DFT results

tetragonal Mg1 P1 Ru1 (space group P4/nmm, no. 129) by r²SCAN -> imaginary part of the interband dielectric function at 0.5 eV 9.0, imaginary part of the interband dielectric function at 0.75 eV 2.5, imaginary part of the interband dielectric function at 1 eV 6.8, imaginary part of the interband dielectric function at 1.25 eV 11, imaginary part of the interband dielectric function at 1.5 eV 11, imaginary part of the interband dielectric function at 2 eV 15
K4GeSiSe6 (space group P1) by r2SCAN+rVV10 -> E(VB) − E(VB−1) 0.02 eV
tetragonal In1 Pd7 Sn2 (space group I4/mmm, no. 139), 119Sn nuclear gamma resonance (NGR) spectrum by r²SCAN -> chemical isomer shift of tin relative to SnO2 or CaSnO3 1.70 mm/s, Sn Mössbauer ΔE_Q 0.63 mm/s, V_zz(Sn) -7.58 ×10²¹ V/m², quadrupole asymmetry parameter for tin 0.00
monoclinic Br5 F1 Tl6 (space group C2/m, no. 12) by r2SCAN+rVV10 -> formation energy per atom -1.06 eV/atom
tetragonal Fe2 Y1 (space group I41/amd, no. 141) by r²SCAN -> Fe–Fe nearest-neighbor distance 2.59 Å, nearest-neighbour Y–Fe distance 3.00 Å
orthorhombic Ca3 P4 Pd4 (space group Pmmm, no. 47) by r²SCAN -> reflection dip wavelength λ_dip 500 nm, dip reflectivity R_dip 32 %
rhombohedral Ag6 Al3 Ga2 (space group R-3m, no. 166) by r²SCAN -> imaginary part of the interband dielectric function at 0.5 eV 111, imaginary part of the interband dielectric function at 0.75 eV 72, imaginary part of the interband dielectric function at 1 eV 39, imaginary part of the interband dielectric function at 1.25 eV 29, imaginary part of the interband dielectric function at 1.5 eV 21, imaginary part of the interband dielectric function at 2 eV 17
monoclinic K2Zn(SeO4)2·6H2O (space group P21/c, no. 14) by r²SCAN -> elastic stiffness C46 -0.2 GPa
tetragonal Ce2 Ir2 Pb1 (space group P4/mbm, no. 127) by r²SCAN -> formation energy per atom -0.76 eV/atom
PbHf3O8 (space group P2) by HSE06 -> theoretical E_gap 3.94 eV
trigonal Br9 Cs2 Rb1 Sb2 (space group P-3m1, no. 164) by r2SCAN+rVV10 -> energy above the convex hull 6 meV atom⁻¹, cohesion energy 2.85 eV/atom, D_calc 4.29 g/cm³, formation energy E_f calculated with spin–orbit coupling (SOC) -1.316 eV/atom
orthorhombic Au1 Cu14 Ni1 (space group Amm2, no. 38) by r²SCAN -> plasma frequency ω_p 6.54 eV, Fermi-surface rms average of v_F 7.58 ×10⁵ m/s, figure of merit ρ_0λ 9.36 ×10⁻¹⁶ Ω m², minimum unscreened plasma frequency 5.93 eV, ω_p,max 7.04 eV, product of resistivity and electron mean free path along the most favourable axis 8.58 ×10⁻¹⁶ Ω m²
Ge3Se4 (space group C2/m) by r²SCAN -> occupation n_4s per Ge atom 1.7, band center ε_4s − E_F of occupied Ge states -7.57 eV, occupation n_4p per Ge atom 2.1, occupation n_4p per Se atom 4.3, band center ε_4p − E_F of occupied Se states -3.14 eV
Dion–Jacobson layered perovskite rubidium calcium niobate by r²SCAN -> energy above the convex hull 46 meV atom⁻¹, cohesion energy 6.30 eV/atom, D_calc 4.37 g/cm³
triclinic Cu1 F6 Se1 (space group P-1, no. 2) by r²SCAN -> electron effective mass for density of states calculations 4.2 m0, effective density of states for electrons at room temperature 2.2e+20 cm^-3, gap to the next-higher conduction band in the same spin channel 2.70 eV, hole effective mass 1.4 m0, hole DOS mass m_dh 1.8 m0, N_V (300 K) 5.8e+19 cm^-3
C10H32CoN6O16S2 (space group P-1) by r2SCAN+U+rVV10 -> N_V (300 K) 6.3e+20 cm^-3, energy offset ΔE to the next same-spin valence band 0.23 eV, energy separation between the spin-up and spin-down valence-band maxima 0.58 eV
triclinic Ni9 Sb10 Ti10 (space group P1, no. 1) by r²SCAN -> formation energy per atom -0.56 eV/atom
tetragonal B1 C1 Co1 Hf1 (space group P4/nmm, no. 129) by r²SCAN -> shear modulus 137 GPa, Young's modulus E 348 GPa, Poisson's ratio σ 0.27, D_calc 10.5 g/cm³, bulk modulus −V(∂P/∂V) 252 GPa, elastic anisotropy index Aᵁ 0.24
orthorhombic Au1 Ga1 In1 Zr1 (space group Pmmm, no. 47) by r²SCAN -> bulk modulus K 116 GPa
orthorhombic Fe1 Nb2 Si2 (space group Immm, no. 71) by r²SCAN -> product of resistivity and electron mean free path along the least favourable axis 22.8 ×10⁻¹⁶ Ω m², degree of spin polarization of the current -20 %
tetragonal Au1 Cu2 Y5 (space group I4/mcm, no. 140) by r²SCAN -> magnetic moment on the gold atom 0.04 μ_B
orthorhombic Li1 Pu2 S3 (space group Immm, no. 71) by HSE06 -> theoretical E_gap 0.00 eV
Li4CrAsO6 (space group C2) by r2SCAN+U -> nearest-neighbour As–O distance 1.84 Å, nearest-neighbour Cr–O distance 1.98 Å, nearest-neighbour Li–O distance 2.02 Å
trigonal Ba3 O9 Os2 Sr1 (space group P-3m1, no. 164) by r2SCAN shifted to the HSE06 gap -> real part of the refractive index at 589 nm with the electric field perpendicular to c 2.65, index of refraction along c at a wavelength of 589 nm 2.64